DFT results

According to PBEsol ΔSCF on r2SCAN+rVV10 geometries, a C atom (in C6H18HfN3; bonded to 3 H and N; one of 6 alike) of the adsorbed product of the step N-H* + Hf(NMe2)4 → N-Hf(NMe2)3* + HNMe2 on NH₂/NH-terminated a-Si₃N₄ (4.3 NH₂ nm⁻², 4.3 NH nm⁻²) (surface coverage 0.86 nm⁻²) (remark: not checked against measurements; one small patch, and a learned potential made the glass; the surface is metastable, as it has a lower form; the product may have lower forms) has a C 1s XPS peak shift in binding energy, with C bonded to 3 H and one N in vapor-phase Hf(NMe2)4 set to zero of -1.06 eV.
At the transition-state theory on r2SCAN+rVV10 level, the reaction Mo(NtBu)2(NMe2)2 → Mo(NtBu)(NMe2)2* + NtBu* (Mo(NtBu)2(NMe2)2 = bis(tert-butylimido)bis(dimethylamido)molybdenum) at a full inhibitor layer of butanal (bound by butanal → C4H7O* + ½ H2; 5.9 per nm²), less one molecule per cell, on bare Mo(110) (1.54 nm² cell, gas at 10 Pa) (remark: not checked against measurements; a structure isn't fully relaxed; a surface atom is drawn up, over an unknown barrier; from a constrained structure, not a true saddle; its electronic state is in doubt; the final products' energy is unknown; with estimated vibrations) shows a log10(net TOF / s⁻¹) at 150 °C, without competing reactions of -75.5, a log10(net TOF / s⁻¹) at 250 °C, without competing reactions of -62.3 and a log10(net TOF / s⁻¹) at 350 °C, without competing reactions of -53.3.
According to HSE06, an O vacancy near the interface of SiO2 on 4H-SiC(11-20) (3.9 Å into the amorphous SiO2 from interface 1, at a site bonded to 2 Si) (remark: one site in one model; a metastable level; not converged with the cell's size; this method missed its lab check) has a fixed-geometry +2 → +1 level above the valence-band edge of 4H-SiC of 2.54 eV, a reorganisation energy released in charge state +1 after vertical charge transition from +2 of 1.90 eV and a mass-weighted distortion ΔQ (+2/+1) of 3.1 amu^½ Å.
At the harmonic transition-state theory on rev-vdW-DF2 level, CH₃C(CH)CH₃* dissociation to CH₃C(C)CH₃* + H* at the (0001) surface of ruthenium (remark: this method missed its lab check on barriers) shows a log10(k1/s⁻¹), forward step, T = 200 °C of 12.7, a log10(k1/s⁻¹), forward step, T = 300 °C of 12.9, a log10(k1/s⁻¹), forward step, T = 400 °C of 13.0 and a log10 of the reverse rate coefficient in s⁻¹ per surface site at 300 °C, for unit coverages of the reacting species of 7.6.
According to HSE06 on r2SCAN geometries, a Zn atom (bonded to 4 O at 1.92 to 2.14 Å) in amorphous InGaZnO₄ with a low mass density of 4.75 g cm⁻³ (pristine, quenched model 5) (remark: such values missed their lab check; a learned potential made the glass) has a QCC C_Q for Zn-67 of 23.7 MHz.
According to r2SCAN, Cr on Ga's site in wurtzite GaN (P63mc) (net spin 2 μB at charge +1 and 3 μB at charge 0) has a total mass-weighted distortion ΔQ (+1/0) of 1.29 amu^½ Å and a largest atomic displacement between the +1 and 0 charge states of 0.15 Å.
According to r2SCAN + SOC, Li₂AuSn₂ (I4₁/amd, No. 141) (structure optimized with r2SCAN) has a ρλ along the a axis at constant λ of 18.6 ×10⁻¹⁶ Ω m², a ρλ along the c axis at constant λ of 25.9 ×10⁻¹⁶ Ω m² and a ρλ product (constant mean free path, from the direction-averaged conductivity) of 20.5 ×10⁻¹⁶ Ω m².
At the optB88-vdW//rev-vdW-DF2 level, Al(Me-amd)Cl2 adsorbed on Al-terminated RuAl(100) (Me-amd: N,N'-dimethylacetamidinate) (remark: the same calculation in rev-vdW-DF2 missed its lab check on binding energies) shows a harmonic Gibbs free energy of adsorption at 10 Pa and 200 °C of -0.83 eV, a harmonic Gibbs free energy of adsorption at 10 Pa and 300 °C of -0.49 eV and a harmonic Gibbs free energy of adsorption at 10 Pa and 400 °C of -0.17 eV.